Ta2AlW6Ti3 in Imm2 by MACE-MPA-0 (machine-learned potential) → enthalpy of formation -0.1 eV/atom
Cu1 In2 Pd1 in P4/mmm, No. 123 by vdW-DF-cx → enthalpy of formation -0.2 eV/atom
WTi4C5 in I4/m by DFT-r2SCAN → enthalpy of formation -0.9 eV/atom
YPdZnGe2 in I-4m2 by DFT-PBEsol → enthalpy of formation -0.7 eV/atom
ordered RuAl₀.₇₅In₂.₂₅ in P1, No. 1 by DFT-PBEsol → enthalpy of formation -0.2 eV/atom
Al1 O4 V1 in C2/m, No. 12 by WC → enthalpy of formation -2.7 eV/atom
hexagonal antiperovskite Ba3NSb in P63/mmc by PET-OMAD-S+D3(BJ) (machine-learned potential) → enthalpy of formation -1.0 eV/atom
Hf2Ti2CN3 in P3m1 by SG4 → enthalpy of formation -1.5 eV/atom
Ni1 P2 Y1 in I-4m2, No. 119 by DFT-HSE06 → enthalpy of formation -1.2 eV/atom
Br6 Cs2 Mn1 Sr1 in P-3m1, No. 164 by r2SCAN+rVV10 → enthalpy of formation -2.1 eV/atom
Cd1 Hg1 S6 Zn4 in P3m1, No. 156 by DFT-r2SCAN → enthalpy of formation -0.8 eV/atom
Al1 Bi1 Cd2 O6 in R3, No. 146 by DFT (LDA) (remark: doubtful: it includes the strain energy of another functional's geometry) → enthalpy of formation -1.8 eV/atom
Cu1 Si1 Sr2 in R3m, No. 160 by DFT-r2SCAN → enthalpy of formation -0.4 eV/atom
Al1 Au1 S2 in I4/mcm, No. 140 by LAK (remark: doubtful: it includes the strain energy of another functional's geometry) → enthalpy of formation -0.7 eV/atom
Ba2 Bi1 Nb1 O6 in R-3, No. 148 by SCAN (remark: doubtful: it includes the strain energy of another functional's geometry) → enthalpy of formation -2.7 eV/atom
Ba1 Bi1 Cd1 F1 in P4/nmm, No. 129 by DFT-r2SCAN → enthalpy of formation -1.9 eV/atom
Co1 Nb2 Ru3 in R-3m, No. 166 by DFT-HSE06 → enthalpy of formation 0.1 eV/atom
ordered WTe₁.₅Se₀.₅ in Cm, No. 8 by optB88-vdW (remark: doubtful: it includes the strain energy of another functional's geometry) → enthalpy of formation -0.1 eV/atom
Ga1 Sn2 Ti6 in P-62m, No. 189 by r2SCAN+SOC → enthalpy of formation -0.4 eV/atom
Ga2 Hg1 Se2 in R-3m, No. 166 by mBEEF → enthalpy of formation -0.5 eV/atom
Fe3 W1 in Pm-3m, No. 221 by DFT-r2SCAN → enthalpy of formation 0.3 eV/atom
Ag2Pd2Al3 in Imm2 by PET-OMAD-S (machine-learned potential) → enthalpy of formation -0.4 eV/atom
As1 Br1 Se1 in P6₃mc, No. 186 by rMS-RPBEl (remark: doubtful: it includes the strain energy of another functional's geometry) → enthalpy of formation -0.2 eV/atom
Al1 Ir1 Ti1 in P-62m, No. 189 by optB86b-vdW → enthalpy of formation -0.9 eV/atom